DFT results

Within r2SCAN, CaHfPt2Sc (space group I-4m2, #119) is found to have an electric field gradient V_zz at Hf of 15.0 ×10²¹ V/m², an abs(C_Q) for Hf of 1220 MHz and a Hf NQR frequency ν_NQR (highest line) of 261 MHz.